| Crystal | Symmetry | System | Method | Average Te nearest-neighbor distance [angstrom] | Average Se nearest-neighbor distance [angstrom] |
|---|---|---|---|---|---|
| monoclinic LaAlTeSe | Pm | (3+3) SL | r2SCAN meta-GGA | 2.714 | 2.533 |